tetragonal Pt12AuSb3 [#123] by r²SCAN => bulk resistivity times mean free path along the axis where the product is largest 34.3 ×10⁻¹⁶ Ω m²
orthorhombic HfTaMo [#38] by r²SCAN => bulk resistivity times mean free path along the axis where the product is largest 47.7 ×10⁻¹⁶ Ω m²
hexagonal YMg3Pd2 [#191] by r²SCAN => bulk resistivity times mean free path along the axis where the product is largest 14.8 ×10⁻¹⁶ Ω m²
triclinic Cu3ZnGe [#2] by r²SCAN => bulk resistivity times mean free path along the axis where the product is largest 17.8 ×10⁻¹⁶ Ω m²
trigonal BaLaIr [#164] by r2SCAN+rVV10 => bulk resistivity times mean free path along the axis where the product is largest 33.9 ×10⁻¹⁶ Ω m²
Ta2Se3S [P-6m2] by r2SCAN+rVV10 => bulk resistivity times mean free path along the axis where the product is largest 108 ×10⁻¹⁶ Ω m², spin polarization P of the electric current 14 %
tetragonal Y3Ni2Ag [#123] by r²SCAN => bulk resistivity times mean free path along the axis where the product is largest 13.8 ×10⁻¹⁶ Ω m²
orthorhombic Sc3ZnC4 [#71] by r²SCAN => bulk resistivity times mean free path along the axis where the product is largest 34.4 ×10⁻¹⁶ Ω m²